Computed values

At the PBE0-D3(BJ)//ωB97X-D3(BJ) level, the gas-phase dissociative electron attachment e⁻ + MoCl(NMe2) → Mo(NMe2) + Cl⁻ (remark: not checked against measurements) shows a thermochemical onset at 0 K of 1.04 eV.
According to r²SCAN-D4//ωB97X-D3(BJ), the gas-phase dissociative ionization e⁻ + Ni(allyl)2 → Ni(allyl) + allyl⁺ + 2 e⁻ (remark: not checked against measurements) has a thermochemical onset at 0 K of 11.95 eV.
At the B2GP-PLYP-D3(BJ)//ωB97X-D3(BJ) level, the gas-phase dissociative ionization e⁻ + SiHMe(OEt)2 → SiMe(OEt)2⁺ + H + 2 e⁻ (remark: not checked against measurements) shows a thermochemical onset at 0 K of 9.65 eV.
According to r²SCAN-D4//ωB97X-D3(BJ), the gas-phase dissociative ionization e⁻ + ZnMe(CH2Ph) → Zn(CH2Ph) + CH3⁺ + 2 e⁻ (remark: not checked against measurements) has a thermochemical onset at 0 K of 12.96 eV.